Computed values

A beryllium substitutional on aluminum paired with a nitrogen vacancy in wurtzite AlN (charge -1, spin 1/2, about Cs symmetry, nucleus: N with 4 Al at 1.88 to 1.91 Å, 1.91 Å from the atom with the most spin, mean of 2 alike) was studied in PBEsol on HSE06 geometries, where its isotropic ¹⁴N hyperfine coupling a equals 15.5 MHz, its axial ¹⁴N hyperfine coupling b (A∥ = a + 2b) equals 1.15 MHz, its quadrupole coupling eQVzz/h of ¹⁴N equals 0.14 MHz and its net spin on the atom (in its Voronoi cell) equals 0.029 electrons.
Within DD-PBE0 on HSE06 geometries, As on N's site next to Li on Ga's site in wurtzite GaN [P63mc] (charge -1, spin 1/2, about C3v symmetry, nucleus: N with 4 Ga at 1.94 to 1.96 Å, 3.46 Å from the atom with the most spin, mean of 3 alike) is found to have an isotropic ¹⁴N hyperfine coupling a of 5.80 MHz, an axial ¹⁴N hyperfine coupling b (A∥ = a + 2b) of 1.77 MHz, a quadrupole coupling eQVzz/h of ¹⁴N of 0.29 MHz and a net spin on the atom (in its Voronoi cell) of 0.034 electrons.